According to HSE, tetragonal BaZrN<sub>2</sub> in P4/nmm has a HSE06 Raman efficiency of the most intense line above 50 cm⁻¹ of 507.2 10⁻⁹ per cm and steradian, a HSE06-calculated total Raman efficiency S<sub>tot</sub> for shifts above 50 cm⁻¹ without LO lines of 1982.7 10⁻⁹ per cm and steradian, an area of the dominant Raman line normalised to that of the whole spectrum, from the HSE06 hybrid functional of 26 % and a frequency of the highest optical mode at Γ calculated with the HSE06 hybrid functional, neglecting LO–TO splitting of 727 1/cm.